compound  space group  theory  result
tetragonal BaPbMo₂O₈  I-4, #82  vdW-DF-C09  volume 15.5 Å³/atom
tetragonal YBiO₂F₂  P-4m2, #115  SevenNet-0 (machine-learned potential)  heat of formation -2.77 eV/atom